Calculated properties

Calculations on the recoil ejection of Cu from the surface of (111)-oriented copper with 9.1 × 10¹⁴ chlorine atoms/cm² added to its bare surface (Cu given 7.485 eV along the outward surface normal, 9 Cu-Cu and 3 Cu-Cl bonds to the rest of the surface, Δz = 1.60 Å below the highest atom, 0.66 nm² cell, 0 K, single run) with r²SCAN molecular dynamics yield an instantaneous Ek of Cu in the surface-normal direction at 10.59 fs of 7.21 eV, an instantaneous Ek of Cu in the surface-normal direction at 22.43 fs of 6.28 eV, an instantaneous Ek of Cu in the surface-normal direction at 35.12 fs of 5.71 eV, an instantaneous Ek of Cu in the surface-normal direction at 45.98 fs of 5.53 eV, an instantaneous Ek of Cu in the surface-normal direction at 59.4 fs of 4.99 eV and an instantaneous Ek of Cu in the surface-normal direction at 71.32 fs of 4.25 eV.